r2SCAN+rVV10 shifted to the HSE06 gap predicts that C7H10OS4Si (space group No. 2) has a refractive index for 589 nm light polarised at an angle of 47° to the a-axis of 1.73, a principal refractive index at 589 nm (axis inclined 10° to c) of 1.98 and a refractive index for 589 nm light polarised at an angle of 44° to the a-axis of 2.02.
r2SCAN+rVV10 shifted to the HSE06 gap gives C6O3N6 (space group No. 4) a real part of the refractive index for E ∥ b at 589 nm of 1.70, a principal refractive index at 589 nm (axis inclined 19° to c) of 1.81 and a refractive index for 589 nm light polarised at an angle of 37° to the a-axis of 2.17.